In2AsSb in P3m1, neutral In interstitial, vs. pure elements, 36 atoms/cell; MACE-MPA-0+D3(BJ) (machine-learned potential); defect formation energy: 1.24 eV
SrCuP in P6_3/mmc, neutral P vacancy, vs. pure elements, 24 atoms/cell; PET-OMat-S (machine-learned potential); defect formation energy: 3.58 eV
rock-salt ZrN in Fm-3m, neutral N interstitial, 32-atom cell, Zr-rich; GGA-PBE (remark: doubtful: it includes the strain energy of another functional's geometry); defect formation energy: 7.10 eV
TiNbB2 in Amm2, neutral B interstitial, 28-atom cell, from the pure elements; r2SCAN meta-GGA; defect formation energy: 2.23 eV
t-selenium, neutral Cu interstitial defect, vs. pure elements, 27 atoms/cell; PBE+D4 (remark: doubtful: it includes the strain energy of another functional's geometry); defect formation energy: 1.32 eV
CuAu-ordered Ga2PAs in P-4m2, neutral As vacancy, vs. pure elements, 32 atoms/cell; GGA-PBEsol; defect formation energy: 3.10 eV
YSc in P-6m2, neutral Sc vacancy, under -2.4% of biaxial strain in the (0001) plane, 36-atom cell, Y-rich; MACE-MPA-0 (machine-learned potential); defect formation energy: 1.70 eV
Pb4SnTe5 in C2/m, neutral Pb vacancy (site 2 of 2), 30-atom cell, from the pure elements; PET-OMat-S (machine-learned potential); defect formation energy: 1.21 eV
Cd3S2Te in P3m1, neutral O interstitial defect, biaxial ε∥ = -3%, (0001) plane in the ordered lattice's basis, cell size 24 atoms, μi at pure-element values; SevenNet-l3i5 (machine-learned potential); defect formation energy: 0.58 eV
In3GaSe3S in P3m1, neutral In vacancy (next to 1 In and 3 Se), vs. pure elements, 32 atoms/cell; DFT-LDA (remark: doubtful: it includes the strain energy of another functional's geometry); defect formation energy: 2.90 eV
WMoSe4 in P-6m2, neutral Se vacancy (next to 3 Mo), vs. pure elements, 24 atoms/cell; PBE+D3(BJ); defect formation energy: 3.17 eV
stannite copper cadmium tin sulfide, neutral Cu vacancy, vs. pure elements, 32 atoms/cell; GGA-PBEsol; defect formation energy: 0.83 eV
Sn4Si3GeO16 in Imm2, neutral Sn vacancy (site 3 of 4), vs. pure elements, 24 atoms/cell; MACE-MPA-0 (machine-learned potential); defect formation energy: 10.60 eV
Sr2Ni2SiGe in Pmm2, neutral Ge vacancy, vs. pure elements, 24 atoms/cell; SevenNet-0 (machine-learned potential); defect formation energy: 2.00 eV
tetradymite-type Bi2Se2Te, neutral Li interstitial defect, vs. pure elements, 35 atoms/cell; r²SCAN+rVV10 (remark: doubtful: it includes the strain energy of another functional's geometry); defect formation energy: -1.06 eV
Ag6SnSb in Pmm2, neutral Ag vacancy (site 4 of 4), vs. pure elements, 32 atoms/cell; AM05 (remark: doubtful: it includes the strain energy of another functional's geometry); defect formation energy: 0.84 eV
Cd4Zn2S3Se3 in P3m1, neutral Se vacancy (next to 1 Cd and 3 Zn), 36-atom cell, from the pure elements; GGA-PBE (remark: doubtful: it includes the strain energy of another functional's geometry); defect formation energy: 3.02 eV
Si5C2Ge3 in C2, neutral Si vacancy (site 2 of 3), 30-atom cell, from the pure elements; SevenNet-l3i5 (machine-learned potential); defect formation energy: 0.99 eV
Al3PAsSb in Cm, neutral Al on the Sb site, vs. pure elements, 54 atoms/cell; RPBE+D3 (remark: doubtful: it includes the strain energy of another functional's geometry); defect formation energy: 2.25 eV
LaGa2 in P6/mmm, neutral O interstitial, 24-atom cell, Ga-rich; r²SCAN+D4 (remark: doubtful: it includes the strain energy of another functional's geometry); defect formation energy: -3.82 eV
β-silicon nitride, neutral N vacancy (site 1 of 2), Si-rich case, periodic cell with 28 atoms; PET-OMat-S (machine-learned potential); defect formation energy: 2.90 eV
Ga3In2Sb5 in R3m, neutral Ga on the Sb site (site 1 of 5), vs. pure elements, 30 atoms/cell; r2SCAN meta-GGA (remark: doubtful: it includes the strain energy of another functional's geometry); defect formation energy: 1.23 eV
Ge5Si in P2_1, neutral Ge on the Si site, Ge-rich case, periodic cell with 24 atoms; MS2 (remark: doubtful: it includes the strain energy of another functional's geometry); defect formation energy: 0.05 eV
Ta3Ge5Si in C2, neutral Ge vacancy (next to 5 Ge and 5 Ta), vs. pure elements, 27 atoms/cell; DFT-LDA (remark: doubtful: it includes the strain energy of another functional's geometry); defect formation energy: 1.83 eV
BiSbTe2 in P3m1, neutral Bi vacancy (site 2 of 3), vs. pure elements, 36 atoms/cell; r²SCAN+D3(BJ) (remark: doubtful: it includes the strain energy of another functional's geometry); defect formation energy: 1.59 eV
zinc-blende silicon carbide, neutral C on the Si site, Si-rich case, periodic cell with 54 atoms; GGA-PBEsol; defect formation energy: 4.21 eV
CaPbB4C4 in I422, neutral Ca interstitial, 40-atom cell, from the pure elements; PET-MAD-S 1.6 (machine-learned potential); defect formation energy: 1.57 eV
LaAu in Cmcm, neutral La vacancy, La-rich chemical potentials, 24 atoms per supercell, biaxial ε∥ = -0.5% in (001); PET-OMat-S (machine-learned potential); defect formation energy: 2.16 eV
In3GaO6 in R3, neutral In-on-Ga antisite, 40-atom cell, from the pure elements; SevenNet-l3i5 (machine-learned potential); defect formation energy: 0.70 eV
Si5C4Ge in Cm, neutral C vacancy (site 4 of 4), vs. pure elements, 30 atoms/cell; GGA-PBEsol; defect formation energy: 1.20 eV
AuCuSb in Pmm2, neutral Sb vacancy (next to 6 Au and 3 Cu), vs. pure elements, 24 atoms/cell; r2SCAN meta-GGA (remark: doubtful: it includes the strain energy of another functional's geometry); defect formation energy: 0.31 eV
MgZnSe2 in R3m, neutral Zn vacancy, 28-atom cell, from the pure elements; PET-OMat-S (machine-learned potential); defect formation energy: 3.60 eV